DFT results

bare (110) face of RuAl, N atom (in C2H6N; bonded to 2 C, and to Al and Ru of the surface) of reacted Sn(NMe2)4 (split into C6H18N3Sn (on Al and Ru) and C2H6N (on Al and Ru)), coverage 1.00 × 10¹⁴ cm⁻² by PBEsol ΔSCF on r2SCAN+rVV10 geometries (remark: its lab check passed, but had no case like this; other products may be lower) => binding energy of the N 1s photoemission line (zero at the Fermi level, calibrated using one measured line) 398.39 eV
H-covered In0.25Ga0.75N(0001), reaction Mg(C5H5)2(g) + H* → MgC5H5* + C5H6(g) (exchange with a surface group; the molecule's C atom bonds to the surface group's H atom, and the rest of the molecule stays on the surface) at a surface Ga atom, H on three top atoms in four, 1.11 nm² cell by rev-vdW-DF2//r2SCAN+rVV10 (remark: not checked against measurements; one random arrangement of the alloy) => pre-reaction adsorption energy, negative when bound -0.84 eV, reaction energy from separated reactants to separated products 0.47 eV, E(adsorbed products) − E(separated reactants), before desorption -0.22 eV, E_des (product) 0.69 eV
Si on a Sc site at the Σ3 (112)[1-10] symmetric tilt grain boundary of L1_2-ordered Al3Sc, area per solute atom of 1.64 nm² by RPBE (remark: not checked against measurements; the cut leaves faces that lie above the crystal's plain ones) => Δ(2γ_int) per solute atom in the Rice-Wang model, solute at its most stable site on either fracture surface (negative = embrittling) -0.86 eV
2H-MoS2 (P63/mmc) with V on 2% of the Mo sites (3.7×10²⁰ cm⁻³), bulk layered crystal, periodic array of neutral dopants, at the undoped r2SCAN+rVV10 lattice by r2SCAN+rVV10 (remark: not checked against measurements) => mean normal strain (εxx + εyy + εzz)/3 on freeing the cell -0.122 %, fractional change in the c lattice constant if the supercell were relaxed -0.488 %, basal-plane strain upon cell relaxation 0.061 %, linear lattice strain per unit dopant concentration -3.30 Å^3, computed bandgap shift caused solely by the dopants' lattice strain -0.027 eV
amorphous AlOF model, reaction AlH3* → Al vacancy + AlH3(g) at a top Al atom (originally bonded to 4 F and 2 O), reconstructed surface, 1.39 nm² cell by r2SCAN+rVV10 (remark: not checked against measurements; a state may be metastable; one site of one small amorphous model) => desorption energy (E_des) of the etch product 3.13 eV
reaction CuHF(g) → CuH(g) + F(g) by ωB97M-V//ωB97X-D3(BJ) (remark: not checked against measurements) => BDE at 0 K 3.34 eV
Sc3RhC4 (Immm), r2SCAN-relaxed structure, a < b < c by r2SCAN + Boltzmann transport with a constant mean free path (remark: this method missed its lab check; the lattice has imaginary phonons at 295 K in one or more functionals; so anisotropic that a polycrystal's value can lie far from the mean) => Hall carrier concentration nH at 295 K (from the magnitude of the mean RH) 2.97 ×10²² cm⁻³, 295 K Hall mobility per nm of MFP 1.18 cm² V⁻¹ s⁻¹
GaN in the wurtzite structure, (0001) film, +2% biaxial strain, lowest-barrier unconstrained switching path found, 48 f.u. by LDA (remark: not checked against measurements) => switching barrier Eb 115.0 meV per formula unit
amorphous In-Ga-O with In:Ga = 3:1, O atom (bonded to 3 In and 1 Ga; 2.89 Å from the defect) at an O vacancy holding one H (charge -1; as H on metal; the missing O was bonded to 3 In and 1 Ga; nearest metals In at 2.0 Å, Ga at 2.1 Å, In at 2.5 Å, In at 3.3 Å and In at 3.6 Å) by r²SCAN (remark: such values missed their lab check; a learned potential made the glass; it may ionize in a larger cell; metals trap two of the electrons, and in HSE06 such forms are almost never as stable as charge +1; includes a lasting rearrangement of the glass; the sign means little, as η is near 1) => ¹⁷O QCC (C_Q) 2.64 MHz, EFG asymmetry parameter η 0.99
conversion of the ring species cyclo[CH2CH2CH2CH2CH2CH]* to cyclo[CH2CH2CH2CH2CHCH]* with release of H* onto Mo(321) by non-spin-polarized r2SCAN+rVV10//rev-vdW-DF2 in VASP (remark: the same calculation in rev-vdW-DF2 missed its lab check; these minima needn't be the lowest) => activation barrier of the forward step, referenced to the local minimum just before the saddle point 0.123 eV, Ea,rev from the local minimum directly following the TS 0.237 eV
ClF3 adsorbate on a clean NiAl(110) substrate, coverage 1.08 per nm², reacted: split into Cl (on Al and Ni) and 3 × F (on Al), 3 Cl-F bonds opened by r2SCAN+rVV10 => nonlocal vdW term of the adsorption energy -0.21 eV
Si (Fd-3m), Sn substituting for Si at the (111) coherent twin boundary, q = 0 by PBEsol on rescaled r2SCAN geometries (VASP) (remark: not checked against measurements) => segregation energy at the site closest to the fault plane (negative = bound) -0.049 eV